DFT results

With r2SCAN, we obtain for Sb at a Σ = 11 (332)[1-10] symmetric tilt GB in body-centred cubic Mo (solute on the Mo site 1.9 Å away from the interface plane, boundary area of 0.93 nm² per solute atom) (remark: this method missed its lab check) a segregation energy from a substitutional site in bulk Mo (negative if bound) of -0.43 eV.